First-principles data

Crystal & Symmetry & System & lab value & Method & Remark & Result \\
\hline
fcc scandium dihydride & - & - & formation enthalpy = -48 kcal/mol (from dissociation pressures) & MACE-MPA-0 (machine-learned potential) & - & formation energy -0.74 eV/atom \\
WSTe & Pm & - & - & vdW-DF-C09 & doubtful: it includes the strain energy of another functional's geometry & energy relative to the R3m order with 40% unlike pairs -52.78 meV/atom \\
rhombohedral perovskite mercury titanate & R-3c, rhombohedral & -2% axial strain in the [1-100] direction & - & GGA-PBE & - & mean electron effective mass 0.43 m_e \\
GePdPt7Si7 & Pm, monoclinic & (001) biaxial strain, ε = +2% & - & GGA-PBEsol & - & lattice constant a 5.713 Å; lattice constant b 3.665 Å; lattice constant c 11.70 Å; density 11.80 g/cm³; mean distance to the nearest neighbour 2.433 Å; shortest distance from Si to its first shell of neighbours 2.410 Å \\
BaO9Pb2Zr3 & Amm2, orthorhombic & +3% axial strain in the [100] direction & - & GGA-PBEsol & - & volume 14.8 Å³/atom \\
ordered Mg0.2Cd0.2Zn0.6O & R3m, rhombohedral & - & - & MACE-MPA-0+D3(BJ) (machine-learned potential) & - & volume 12.9 Å³/atom \\
tin nitride & I-43d, cubic & - & - & PET-OMAD-S (machine-learned potential) & without LO-TO splitting & highest zone-center phonon frequency 699 cm-1 \\
tetragonal calcium titanate & - & - & CaTiO3 (orthorhombic, Pnma): band gap = 3.6 eV & GGA-PBEsol & - & theoretical band gap 2.34 eV \\
BaSrGe6 & Fm-3m & - & - & GGA-PBE & - & formation energy -0.08 eV/atom \\
ε-Fe2N-type ditungsten carbide & - & (0001) biaxial strain, ε = -1.5% & unstrained W2C (hexagonal): band gap = 0 eV (a metal, no gap) & GGA-PBEsol & - & theoretical band gap 0.00 eV \\
B3N4Sc & Pmm2, orthorhombic & - & - & LDA & - & density of states within about 0.2 eV of the Fermi level 0.151 states/eV per atom \\
Al3BN4 & Pm & - & - & GW (G0W0@PBEsol) & - & theoretical band gap 5.78 eV \\
ordered Zn0.5Cd0.5Te & P-4m2, tetragonal & - & - & PBEsol+D3(BJ)+U & - & volume 29.7 Å³/atom \\
O6Pb2SnTi & Pmm2, orthorhombic & strained +1.8% in shear between [010] and [001] & - & LDA+U & - & mean electron effective mass 0.53 m_e \\
AsMnRu & P-62m, hexagonal & external pressure of 4.5 GPa & AsMnRu (Fe2P type, P-62m) at ambient pressure: saturation moment per atom = 1.3 μB & LDA & - & net magnetic moment 1.23 μB/atom \\
ordered Mg0.5Zn0.5O & P3m1, trigonal & (0001) biaxial strain, ε = +1% & - & PET-OMat-S (machine-learned potential) & - & energy relative to the unstrained cell 1.457 meV/atom; mean in-plane stress, positive in tension 1.875 GPa \\
ordered Ge0.5Si0.5C & P-4m2, tetragonal & (001) biaxial strain, ε = -2.25% & - & SevenNet-0+D3(BJ) (machine-learned potential) & - & volume 10.9 Å³/atom \\
CoCu3 & Cmmm & +1.5% biaxial strain in the (001) plane & - & GGA-PBE & doubtful: the average over energy may be far from the value at the Fermi level itself, and can even change the other way & density of states within about 0.2 eV of the Fermi level 0.683 states/eV per atom; spin polarisation near the Fermi level -48.86 % \\
CoFe2Ni & P4mm, tetragonal & +3% axial strain in the [110] direction & - & MEAM (force field) & - & volume 11.7 Å³/atom \\
ordered W0.5Mo0.5S1.5Se0.5 & P3m1, trigonal & external pressure of 1 GPa & - & PBE0@PBE & - & theoretical smallest direct gap 2.985 eV \\
Cr3NbO9Rb & Pmn2_1, orthorhombic & - & - & PBE+U & - & lattice constant a 3.933 Å; lattice constant b 6.246 Å; lattice constant c 14.85 Å \\
ordered GaP0.5Sb0.5 & R-3m, rhombohedral & - & - & BLYP & - & volume 22.7 Å³/atom \\
SSeW & P-3m1, trigonal & - & - & GFN1-xTB (tight binding) & - & bulk modulus 59 GPa \\
ordered W0.5Mo0.5N & P6_3/mmc, hexagonal & - & - & GGA-PBE & - & density of states within about 0.2 eV of the Fermi level 0.359 states/eV per atom; shear modulus (Hill average) 204.1 GPa; Young's modulus (Hill average) 516.7 GPa; elastic constant C11 608.0 GPa; elastic constant C12 238.4 GPa; elastic constant C13 218.6 GPa \\